We ran DFT-r2SCAN on the V-Al-Sn compound V12AlSn3 in Pmmm, no. 47 (+2.25% biaxial strain in (100), no Poisson relaxation) and found that its energy relative to the unstrained cell is 15.74 meV/atom and its mean in-plane stress, positive in tension is 7.453 GPa. When cubic perovskite CsCdF3 is calculated with DFT-PBE, the computed band gap is 3.24 eV. We ran PET-OMAD-S (machine-learned potential) on B2 Cd1 Sb1 Sc6 in P4/mmm, no. 123 and found that its bulk modulus is 78 GPa. When sodium ruthenium iridium oxide (Na4RuIrO6) in C2, no. 5 (ε_[100] = +1%, uniaxial) is calculated with DFT-PBEsol, the longest distance from Ir to its first shell of neighbours is 2.056 Å and the mean transverse strain is -0.289 %. We ran rigid-ion Morse (force field) on Zn2SnGeO6 in R3 (+1% uniaxial strain along [0001]) and found that its volume is 10.5 Å³/atom. We ran DFT-PBEsol on rock-salt ZrC in Fm-3m (remark: doubtful) and found that its elastic Debye temperature is 707.8 K. Experiment gives it a Debye temperature of 700 K (from elastic constants, per gram-atom of alloy). When barium strontium titanium oxide (BaSrTi2O6) in P4/mmm, no. 123 (+1.5% (001) biaxial strain) is calculated with DFT (LDA) (remark: doubtful), the hole mass (harmonic mean over directions) is 1.137 m_e. We ran DFT-r2SCAN on Al2 As1 In2 N3 in Pm, no. 6 and found that its volume is 15.4 Å³/atom. We ran MACE-MPA-0 (machine-learned potential) on barium aluminum tin oxide (BaAl2SnO6) in P4/mmm, no. 123 (remark: without LO-TO splitting) and found that its highest zone-center phonon is 742 cm-1. When InBAsP in Pmn21 (-0.8% biaxial strain in the (001) plane) is calculated with DFT-PBEsol, the volume is 18.5 Å³/atom. We ran GFN1-xTB (tight binding) on Nb1 S7 Se1 W3 in P3m1, no. 156 (ε_[11-20] = +1.6%, uniaxial) and found that its density of states within about 0.4 eV of the Fermi level is 0.251 states/eV per atom, its energy relative to the unstrained cell is 2.277 meV/atom and its uniaxial stress, positive in tension is 2.534 GPa. We ran rev-vdW-DF2 on 1T-HfS2 in P-3m1, no. 164 and found that its elastic constant C33 is 46.77 GPa and its elastic constant C44 is 12.86 GPa. We ran r2SCAN+rVV10 on the Nb-Mo-Pt compound NbMoPt6 in P-6m2, no. 187 (at the lattice parameters of NbMoCo6) and found that its density of states within about 0.2 eV of the Fermi level is 0.649 states/eV per atom. When MnP-type NiSi (-0.8% (001) biaxial strain) is calculated with PET-OMat-S (machine-learned potential), the energy relative to the unstrained cell is 1.286 meV/atom and the mean in-plane stress, positive in tension is -2.165 GPa. We ran DFT-PBE on Ge1 O4 Sn1 in P21/c, no. 14 (+1.6% (001) biaxial strain) (remark: without LO-TO splitting) and found that its highest zone-center phonon is 717 cm-1. When scandium indium nitride (ScInN2) in R-3m, no. 166 (at 4 GPa) is calculated with DFT-r2SCAN (remark: without LO-TO splitting), the highest zone-center phonon is 615 cm-1.